DFT results

## first intermediate in the aqueous cleavage of the Si-Si bond of SiF3-Si(OH)3 (a cluster model of silicon) by HF, 3 further explicit waters, etchant at 1 mol/L, associative path; at this point: adduct
B3LYP-D4/C-PCM results
Si–Si distance to the leaving group: 2.363 Å
silicon–oxygen distance in the new bond: 2.139 Å
angle between the newly formed bond and the leaving-group bond: 85 degrees